Computed values

Formula; Space group; Case; Functional; Remark; Result
GaAl3N2Sb2; P3m1; -; optB88-vdW; -; cell volume per atom 18.8 Å³ per atom
Cu2ZnSiS2Se2; Fmm2; at 2 GPa; HSE06; -; "longest Si bond length in the first coordination shell 2.269 Å; relative volume change -2.557 %"
LuLaS2F2; C2/m; -; r²SCAN; -; "ρ_calc 6.454 g/cc; avg. NN distance r_NN 2.464 Å; a-axis lattice constant 16.80 Å; b-axis length 4.025 Å; lattice constant c 6.928 Å; β angle of the conventional unit cell 114.0 °"
downeyite (SeO2); -; sheared by +1.5% between the [110] and [001] axes; HSE06+D3(BJ); -; "computed smallest direct gap 5.455 eV; strain energy 0.090 meV per atom; shear stress τ 0.131 GPa"
CuCoBa4O6; C2/m; -; PBEsol; doubtful: the cell and its end members may not have kept one structure; mixing energy relative to Ba2CuO3 and Ba2CoO3 in the Immm structure -26.96 meV per atom
RuIrSi2; Pmn21; -; r²SCAN; -; cell volume per atom 13.6 Å³ per atom
CdHgS2; R3m; -; HSE06; -; "a-axis lattice constant 4.177 Å; lattice constant c 40.87 Å; ρ_calc 6.085 g/cc; avg. NN distance r_NN 2.555 Å"
Ga3Rh2Ir; P4/mmm; -; r²SCAN; -; product of resistivity and electron mean free path along the c direction 19.91 10⁻¹⁶ Ω m²